Hg$_{2}$Pt [P4/mmm], ε_[110] = -3%, uniaxial
functional: DFT (PBEsol)
remark: doubtful
mean Fermi velocity ⟨v$_{F}$⟩: 9.235 10⁵ m/s

In$_{4}$CdMgO$_{8}$ [F$\bar{4}$3m]
functional: MACE-MPA-0 (machine-learned potential)
isotropic aggregate V$_{P}$: 5.566 km/s
polycrystalline transverse sound velocity: 2.848 km/s
Debye temperature from elastic wave velocities: 395.6 K

V$_{2}$YGdO$_{8}$ [I$\bar{4}$m2]
functional: DFT (PBE)
crystal density: 4.763 g/cc
mean nearest-neighbour distance: 1.824 Å
a: 7.235 Å
lattice constant c: 6.341 Å
⟨d$_{NN}$⟩ (Y site, 8-fold coordination): 2.393 Å

InSc$_{4}$YN$_{6}$ [Cm], (100) plane strained biaxially by +1%
functional: HSE06 hybrid DFT
computed direct gap E$_{g}$,dir: 1.655 eV